DFT results

an independent-particle absorption spectrum (r²SCAN+rVV10, shifted to HSE06's gap) gives Ga2GeSe (I-42d, no. 122) (gap: HSE06, wavelength: 589, thickness: 500) a calculated absorption onset relative to the band gap of 0.05 eV, a n at 589 nm of 4.14 and a birefringence at 589 nm of 0.323.

an independent-particle absorption spectrum (r²SCAN, shifted to HSE06's gap) predicts that Cs2Hg3I8 (Cm, no. 8) (gap: HSE06, wavelength: 589, thickness: 500) has a calculated absorption onset relative to the band gap of 0.05 eV, a n at 589 nm of 2.16 and a birefringence at 589 nm of 0.127.

an independent-particle absorption spectrum (r²SCAN, shifted to HSE06's gap) gives stetindite (CeSiO4) (gap: HSE06, wavelength: 589, thickness: 500) a calculated absorption onset relative to the band gap of 0.06 eV, a n at 589 nm of 2.19 and a birefringence at 589 nm of 0.046.

an independent-particle absorption spectrum (r²SCAN, shifted to HSE06's gap) gives La2O2Te (I4/mmm, no. 139) (gap: HSE06, wavelength: 589, thickness: 500) a calculated absorption onset relative to the band gap of 0.29 eV, a n at 589 nm of 2.61 and a birefringence at 589 nm of 0.201.